Calculated properties

| compound | space group | theory | remark | highest-frequency Γ mode without LO–TO splitting [1/cm] |
|---|---|---|---|---|
| InGa3Al3Sb7 | R3m | DFT (PBEsol) | without LO-TO splitting | 321 |
| C3IN | P21/m | r2SCAN+D3(BJ) | without LO-TO splitting | 2290 |